Simulation summary

Within DFT (r2SCAN), orthorhombic K2Cu2(SO4)3 (space group P212121) is found to have a formation energy of -1.55 eV atom⁻¹.
C12H13NO3 (space group P21) was studied in r2SCAN+rVV10, where its ΔE(VB1–VB2) equals 0.00 eV.
Within r2SCAN+U, Cu2(OH)3Cl (space group C2/m) is found to have an occupation n_3d per Cu atom of 9.2, a mean energy of the filled copper 3d states measured from the valence band edge of -3.66 eV, an occupation n_2p per O atom of 5.1, a mean energy of the filled oxygen 2p states measured from the valence band edge of -4.14 eV, an occupation n_1s per H atom of 0.3 and a mean energy of the filled hydrogen 1s states measured from the valence band edge of -6.52 eV.
(H3O)Cr(H5O2)F5·2H2O (space group Pc) was studied in r2SCAN+U+rVV10, where its electron effective mass along b equals 0.54 mₑ.
tetragonal Ca2RhAgC (space group P4/mmm) was studied in DFT (r2SCAN), where its wavelength of the reflectance dip equals 550 nm and its reflectivity at the dip wavelength equals 44 %.
tetragonal La2YSi2 (space group P4/mbm) was studied in DFT (r2SCAN), where its colour parameter L* equals 77, its CIE 1976 a* coordinate equals 0.00, its b* value equals 0.00 and its C* value in CIELAB color space equals 0.00.
orthorhombic Co2Te3O7(SeO3) (space group Pnma) was studied in r2SCAN+U, where its separation of the two highest valence bands in the VBM spin channel equals 0.00 eV.
Within DFT (r2SCAN), tetragonal LaNbSn (space group P4/nmm) is found to have a La-projected spin moment magnitude from a calculation with spin-orbit coupling of 0.24 μB and a net spin moment μS from a spin-orbit calculation of 0.63 μB per formula unit.
Within r2SCAN+U, MnRhPuO6 (space group C2/c) is found to have a conduction-band effective mass of 1.70 mₑ.
Within r2SCAN+rVV10, rhombohedral Rb4ThPu3Se8 (space group R-3m) is found to have a theoretical energy gap Eg in the insulating spin channel of 2.78 eV.
cubic Cu(NH3)Cl (space group I213) was studied in r2SCAN+rVV10, where its occupation n_3p per Cl atom equals 5.6 and its mean energy of the filled chlorine 3p states measured from the valence band edge equals -3.93 eV.
Within DFT (r2SCAN), Sc2MgSn3 (space group C2/c) is found to have a bare Drude plasma energy of 2.89 eV, a lowest principal unscreened plasma frequency of 2.55 eV, a lowest-energy plasmon of 14.16 eV, a solar absorptance of an opaque sample of 39 %, a visible light transmittance of a 10 nm film of 15 % and a width of the photon-energy range with hyperbolic dispersion of 0.00 eV.